Computed values

| Compound | Case | Theory | Remark | Change in the cell's dipole moment on adsorption (positive if its positive end points outward) [e Å] | Shift in the adsorption energy due to zero-point vibrations [eV] | Harmonic-limit adsorption entropy at 250 °C, 1 bar [J/(mol K)] |
|---|---|---|---|---|---|---|
| a-HfO₂ at 6.7 OH nm⁻² with surface-bound O-Ru(EtCp)* from the Ru(EtCp)(dmpd) + O-H* ligand-exchange step with Hdmpd elimination | H2 adsorbed, surface cell area 1.19 nm² | r2SCAN+rVV10 | one patch of a glass that a learned potential made; the reference surface relaxed to a lower form | 0.18 | 0.15 | -122 |